Simulation summary

1. CsAu2Sn2 (C2/m), (100) surface: DFT-r2SCAN work function 1.68 eV
2. monoclinic wolframite scandium orthoniobate, (010) surface: DFT-r2SCAN ionization energy 7.34 eV